Computed values

At the harmonic transition-state theory on optB88-vdW//rev-vdW-DF2 level, RhCl2* dissociation to RhCl* + Cl* on CO/Rh(211) with 5.6 CO species/nm² (1.07 nm² surface supercell) (remark: the same calculation in rev-vdW-DF2 missed its lab check on clean surfaces' barriers) shows a log10 of the forward rate constant in s⁻¹ (200 °C) of 7.9, a log10 of the forward rate constant in s⁻¹ (300 °C) of 8.7, a log10 of the forward rate constant in s⁻¹ (400 °C) of 9.3 and a log10 of the backward rate constant in s⁻¹ (300 °C, per site at unit coverages) of 9.7.
At the harmonic transition-state theory on RPBE//rev-vdW-DF2 level, the dissociation of adsorbed SiH3Cl into adsorbed SiH3 and Cl on Mo/Si-terminated tetragonal MoSi2(110) (remark: it probably has a faster way to split) shows a log10 of the forward rate constant in s⁻¹ (200 °C) of 11.4, a log10 of the forward rate constant in s⁻¹ (300 °C) of 11.6, a log10 of the forward rate constant in s⁻¹ (400 °C) of 11.8, a log10 of the backward rate constant in s⁻¹ (300 °C, per site at unit coverages) of 9.7 and a log10 of the reaction probability per collision from the gas (300 °C) of 0.0.
According to harmonic transition-state theory on rev-vdW-DF2, the surface reaction CH3NCH_ads → CH3N_ads + CH_ads on Mo3Si(110), Si termination (remark: this method missed its lab check on barriers) has a log10 of the forward rate constant in s⁻¹ (200 °C) of 4.1, a log10 of the forward rate constant in s⁻¹ (300 °C) of 5.8, a log10 of the forward rate constant in s⁻¹ (400 °C) of 6.9 and a log10 of the backward rate constant in s⁻¹ (300 °C, per site at unit coverages) of 3.0.
According to harmonic transition-state theory on rev-vdW-DF2, the RuF5* + AlH2* → RuF4* + AlH2F* step on the (100) surface of RuAl with Al termination (remark: this method missed its lab check on barriers) has a log10 of the forward rate constant in s⁻¹ (200 °C, per site at unit coverages) of 4.0, a log10 of the forward rate constant in s⁻¹ (300 °C, per site at unit coverages) of 5.7, a log10 of the forward rate constant in s⁻¹ (400 °C, per site at unit coverages) of 6.8 and a log10 of the backward rate constant in s⁻¹ (300 °C, per site at unit coverages) of -12.8.
According to harmonic transition-state theory on RPBE//rev-vdW-DF2, the reaction SiBrCl* → SiCl* + Br* on Si/Ti-terminated C54-TiSi2(131) (axes a < b < c) (remark: further bonds break past the saddle) has a log10 of the forward rate constant in s⁻¹ (200 °C) of 12.2, a log10 of the forward rate constant in s⁻¹ (300 °C) of 12.2, a log10 of the forward rate constant in s⁻¹ (400 °C) of 12.2 and a log10 of the backward rate constant in s⁻¹ (300 °C, per site at unit coverages) of 8.7.
At the harmonic transition-state theory on r2SCAN+rVV10//rev-vdW-DF2 level, the decomposition of chemisorbed or physisorbed Ti(NH)F3 to surface-bound Ti(NH)F2 and F on N/Ti-terminated TiN(100) (remark: the same calculation in rev-vdW-DF2 missed its lab check on barriers) shows a log10 of the forward rate constant in s⁻¹ (200 °C) of -5.5, a log10 of the forward rate constant in s⁻¹ (300 °C) of -2.1, a log10 of the forward rate constant in s⁻¹ (400 °C) of 0.3 and a log10 of the backward rate constant in s⁻¹ (300 °C, per site at unit coverages) of 5.3.
According to harmonic transition-state theory on RPBE//rev-vdW-DF2, dissociation of adsorbed Ru(cyclo[CCHCHCHCH])(C2H5)(CO)2 into Ru(C2H5)(CO)2* and cyclo[CCHCHCHCH]* on Ru(10-15) has a log10 of the forward rate constant in s⁻¹ (200 °C) of 12.8, a log10 of the forward rate constant in s⁻¹ (300 °C) of 12.9, a log10 of the forward rate constant in s⁻¹ (400 °C) of 13.1 and a log10 of the backward rate constant in s⁻¹ (300 °C, per site at unit coverages) of 3.6.
According to harmonic transition-state theory on RPBE//rev-vdW-DF2, the reaction Mo(N(CH3)2)4* → Mo(CH3NCH2)(N(CH3)2)3* + H* on Mo(110) precovered with 4.6 H per nm² (1.75 nm² surface supercell) (remark: may be too fast, as any rise to the separated fragments isn't counted) has a log10 of the forward rate constant in s⁻¹ (200 °C) of 9.2, a log10 of the forward rate constant in s⁻¹ (300 °C) of 9.8, a log10 of the forward rate constant in s⁻¹ (400 °C) of 10.2 and a log10 of the reaction probability per collision from the gas (300 °C, if the layer doesn't block it) of -7.8.
At the harmonic transition-state theory on rev-vdW-DF2 level, the reaction SiClF2* → SiF2* + Cl* on Ni/Si-terminated NiSi(111) (remark: this method missed its lab check on barriers) shows a log10 of the forward rate constant in s⁻¹ (200 °C) of 10.2, a log10 of the forward rate constant in s⁻¹ (300 °C) of 10.7, a log10 of the forward rate constant in s⁻¹ (400 °C) of 11.0 and a log10 of the backward rate constant in s⁻¹ (300 °C, per site at unit coverages) of 6.5.
According to harmonic transition-state theory on rev-vdW-DF2, the surface reaction cyclo[C(O)CH2CHCHCHCH2CH2CH](ads) → cyclo[C(O)CH2CHCHCHCHCH2CH](ads) + H(ads) on Cu(111) (remark: this method missed its lab check on barriers) has a log10 of the forward rate constant in s⁻¹ (200 °C) of 6.6, a log10 of the forward rate constant in s⁻¹ (300 °C) of 7.7, a log10 of the forward rate constant in s⁻¹ (400 °C) of 8.6 and a log10 of the backward rate constant in s⁻¹ (300 °C, per site at unit coverages) of 8.6.
At the harmonic transition-state theory on optB88-vdW//rev-vdW-DF2 level, the reaction Mo((CH3)3CN)2(N(CH3)2)(NH3)* → Mo((CH3)3CN)2(N(CH3)2)* + NH3* on Mo/N-terminated β-Mo2N(001) (remark: the same calculation in rev-vdW-DF2 missed its lab check on barriers; the program warned about an electronic state; the barrier may be too low, as DFT didn't follow the whole path) shows a log10 of the forward rate constant in s⁻¹ (200 °C) of 10.7, a log10 of the forward rate constant in s⁻¹ (300 °C) of 11.0, a log10 of the forward rate constant in s⁻¹ (400 °C) of 11.2 and a log10 of the backward rate constant in s⁻¹ (300 °C, per site at unit coverages) of 4.9.
At the harmonic transition-state theory on optB88-vdW//rev-vdW-DF2 level, the elementary step NH* + O* → OH* + N* on CoAl(110) with mixed Al/Co termination (remark: the same calculation in rev-vdW-DF2 missed its lab check on barriers) shows a log10 of the forward rate constant in s⁻¹ (200 °C, per site at unit coverages) of -1.6, a log10 of the forward rate constant in s⁻¹ (300 °C, per site at unit coverages) of 1.0, a log10 of the forward rate constant in s⁻¹ (400 °C, per site at unit coverages) of 2.8 and a log10 of the backward rate constant in s⁻¹ (300 °C, per site at unit coverages) of 5.7.